First-principles data

r2SCAN meta-GGA run on BaPd2P2 (P4/mmm) finished: plasma frequency ω_p = 4.52 eV, √⟨v_F²⟩ = 9.14 ×10⁵ m/s, ρλ = 22.2 ×10⁻¹⁶ Ω m², ω_p,min = 3.55 eV, ħω_p (max) = 4.94 eV, ρ_0λ along the best axis = 18.4 ×10⁻¹⁶ Ω m²
r2SCAN meta-GGA run on TiMoCrMn (F-43m) finished: plasma frequency ω_p = 5.00 eV, √⟨v_F²⟩ = 4.72 ×10⁵ m/s, ρλ = 10.5 ×10⁻¹⁶ Ω m², current spin polarization = -73 %
r2SCAN meta-GGA run on TiNb4Mo3 (Pmmm) finished: plasma frequency ω_p = 5.94 eV, √⟨v_F²⟩ = 4.93 ×10⁵ m/s, ρλ = 7.61 ×10⁻¹⁶ Ω m², ω_p,min = 4.85 eV, ħω_p (max) = 6.98 eV, ρ_0λ along the best axis = 5.42 ×10⁻¹⁶ Ω m²
r2SCAN meta-GGA run on YSc4Zn5 (P4/mmm) finished: plasma frequency ω_p = 4.05 eV, √⟨v_F²⟩ = 3.98 ×10⁵ m/s, ρλ = 12.9 ×10⁻¹⁶ Ω m², ω_p,min = 3.27 eV, ħω_p (max) = 4.38 eV, ρ_0λ along the best axis = 11.3 ×10⁻¹⁶ Ω m²
r2SCAN meta-GGA run on Y2Ir3Al (R-3m) finished: plasma frequency ω_p = 4.19 eV, √⟨v_F²⟩ = 5.16 ×10⁵ m/s, ρλ = 15.1 ×10⁻¹⁶ Ω m², ω_p,min = 3.40 eV, ħω_p (max) = 5.42 eV, ρ_0λ along the best axis = 9.83 ×10⁻¹⁶ Ω m²
r2SCAN meta-GGA run on Ta5WAs2 (Immm) finished: plasma frequency ω_p = 3.75 eV, √⟨v_F²⟩ = 3.84 ×10⁵ m/s, ρλ = 14.0 ×10⁻¹⁶ Ω m², ω_p,min = 2.74 eV, ħω_p (max) = 4.19 eV, ρ_0λ along the best axis = 11.3 ×10⁻¹⁶ Ω m²
r2SCAN meta-GGA run on MnRu3 (Pmmn) finished: plasma frequency ω_p = 3.43 eV, √⟨v_F²⟩ = 2.80 ×10⁵ m/s, ρλ = 12.8 ×10⁻¹⁶ Ω m², ω_p,min = 2.37 eV, ħω_p (max) = 4.32 eV, ρ_0λ along the best axis = 7.95 ×10⁻¹⁶ Ω m²
r2SCAN meta-GGA run on Sr2Pd5Cu5 (Pmmm) finished: plasma frequency ω_p = 4.51 eV, √⟨v_F²⟩ = 6.62 ×10⁵ m/s, ρλ = 16.8 ×10⁻¹⁶ Ω m², ω_p,min = 4.32 eV, ħω_p (max) = 4.62 eV, ρ_0λ along the best axis = 16.1 ×10⁻¹⁶ Ω m²
r2SCAN meta-GGA run on Mn5Ga3 (Cmmm) finished: plasma frequency ω_p = 2.70 eV, √⟨v_F²⟩ = 2.59 ×10⁵ m/s, ρλ = 19.1 ×10⁻¹⁶ Ω m², ω_p,min = 2.29 eV, ħω_p (max) = 3.31 eV, ρ_0λ along the best axis = 13.2 ×10⁻¹⁶ Ω m²
r2SCAN meta-GGA run on MgAg2In2 (P-3m1) finished: plasma frequency ω_p = 5.68 eV, √⟨v_F²⟩ = 11.5 ×10⁵ m/s, ρλ = 18.2 ×10⁻¹⁶ Ω m², ω_p,min = 5.41 eV, ħω_p (max) = 6.18 eV, ρ_0λ along the best axis = 15.6 ×10⁻¹⁶ Ω m²
r2SCAN meta-GGA run on WGe2 (I4/mmm) finished: plasma frequency ω_p = 2.91 eV, √⟨v_F²⟩ = 5.21 ×10⁵ m/s, ρλ = 35.9 ×10⁻¹⁶ Ω m², ω_p,min = 2.64 eV, ħω_p (max) = 3.39 eV, ρ_0λ along the best axis = 28.4 ×10⁻¹⁶ Ω m²
r2SCAN meta-GGA run on Zr3Ni8Pt (R3m) finished: plasma frequency ω_p = 1.95 eV, √⟨v_F²⟩ = 1.70 ×10⁵ m/s, ρλ = 23.3 ×10⁻¹⁶ Ω m², ω_p,min = 1.95 eV, ħω_p (max) = 1.96 eV, ρ_0λ along the best axis = 22.8 ×10⁻¹⁶ Ω m²